Calculated properties

Compound & Symmetry & Theory & Resistivity times mean free path along worst axis [×10⁻¹⁶ Ω m²] \\
\hline
GaTh5Se4 & I4/m & r2SCAN+rVV10 & 24.5 \\